Computed values

When a neutral Ni-on-Ga antisite (site 1 of 4) in Ce2NiGa10 (I4/mmm) (26-atom cell, from the pure elements) is calculated with DFT-r2SCAN (remark: doubtful: the cells may be in different spin or electronic states, so their differences needn't come from the stated change), the E_f is -1.11 eV.
We ran DFT-r2SCAN on the (110) surface of VTaNbC3 (I4mm) (6.5 Å film) and found that its nearest-neighbor distance averaged over all atoms is 2.094 Å, its vertical distance between the film's topmost and bottommost nuclei is 4.570 Å and its smallest interatomic separation is 1.957 Å.
We ran PET-OMAD-S (machine-learned potential) on the neutral Pt vacancy in tetragonal PtIn₅ (No. 140) (24-atom supercell, Pt-rich conditions) and found that its E_f is 1.65 eV.
We ran DFT-PBEsol on substitutional Tl on the Cd site in chalcopyrite cadmium silicon arsenide (No. 122) (with 25% thallium) and found that its calculated HOMO-LUMO gap is 0.000 eV.
We ran DFT-r2SCAN on the tetragonal TiRu₅Al₄(110) surface (No. 123) (4.2 Å thick) and found that its surface energy γ is 2.59 J m⁻².
When a neutral Cu vacancy in AgCu2Zn3 (P4/mmm) (24-atom cell) is calculated with HISS, the DOS near E_F (about ±0.4 eV) is 0.207 states/eV per atom.
When orthorhombic ZrTi₅Co₄Si₆ (No. 38) is calculated with r2SCAN+rVV10, the DOS near E_F (about ±0.4 eV) is 0.728 states/eV per atom.
We ran DFT-HSE06 on Ba3ZrTi2O9 (P-3m1) and found that its calculated largest spacing between adjacent energy levels near the Fermi level is 3.601 eV and its calculated HOMO-LUMO gap is 3.601 eV.
We ran DFT-PBEsol on the (100) surface of Ru2Ir3Co2 (C2/m) (8.7 Å film) and found that its surface energy γ is 2.86 J m⁻².
When neutral interstitial Xe in tetragonal Ca₂Ir₃AuGe₄ (No. 115) (30-atom supercell) is calculated with SCAN+rVV10, the DOS near E_F (about ±0.4 eV) is 0.408 states/eV per atom.
When the cubic PdNiIn₂(110) surface (No. 225) (9.0 Å thick) is calculated with DFT (LDA), the electron work function is 4.79 eV.
We ran TM on trigonal PtAu₂ (No. 164) and found that its DOS near E_F (about ±0.2 eV) is 0.415 states/eV per atom and its average Fermi velocity is 8.161 10⁵ m/s.
We ran DFT (LDA) on orthorhombic ordered Zr₀.₅Ti₀.₅O₂ (No. 26) and found that its median energy of optical transitions is 6.574 eV.
We ran DFT-PBEsol on a neutral Ga-on-Si antisite in orthorhombic Ta₅Ga₂Si (No. 69) (supercell size: 32 atoms, reference: pure elements) (remark: doubtful: it relaxed to a cell whose proportions differ from the given one's by over 8%) and found that its E_f is 1.03 eV.
We ran DFT-HSE06 on triclinic SrAg₂SiTe₃Se (No. 1) and found that its heat of formation is -0.66 eV per atom.
When the (010) surface of FeBi2SnO6 (P21/c) (9.0 Å film) is calculated with DFT-r2SCAN, the electron affinity χ is 3.52 eV.
We ran DFT (LDA) on the cubic Ti₃Ga(111) surface (No. 221) (11.5 Å thick) and found that its DOS near E_F (about ±0.2 eV) is 1.519 states/eV per atom.
When the neutral Sb vacancy (site 2 of 2) in tetragonal Ba₈Sb₅Te (No. 82) (28-atom supercell) is calculated with DFT-HSE06 (remark: doubtful: the average over energy may be far from the value at the Fermi level itself, and can even change the other way), the DOS near E_F (about ±0.4 eV) is 0.100 states/eV per atom.
We ran DFT-HSE06 on the monoclinic Y₅CS₅(100) surface (No. 12) (5.7 Å thick) and found that its calculated VBM–CBM gap is 0.00 eV.
We ran DFT-r2SCAN on tetragonal SrYSb (No. 139) and found that its DOS near E_F (about ±0.2 eV) is 0.997 states/eV per atom.
We ran r2SCAN+SOC on tetragonal Mg₃La₄Ge (No. 123) and found that its DOS near E_F (about ±0.2 eV) is 0.942 states/eV per atom.
When neutral interstitial H in orthorhombic Ta₅Ru₆Cu (No. 71) (supercell size: 24 atoms, reference: pure elements) is calculated with DFT-r2SCAN, the E_f is 0.57 eV.
We ran DFT-HSE06 on the hexagonal FeCo₅(101̄0) surface (No. 189) (11.1 Å thick) (remark: doubtful: the cells may be in different spin or electronic states, so their differences needn't come from the stated change) and found that its net magnetic moment μ is 2.08 Bohr magnetons per atom.
When a neutral Xe interstitial in Cs2GeSe4 (P-1) (28-atom cell) is calculated with DD-RSH-CAM, the calculated largest spacing between adjacent energy levels near the Fermi level is 3.517 eV and the calculated HOMO-LUMO gap is 3.517 eV.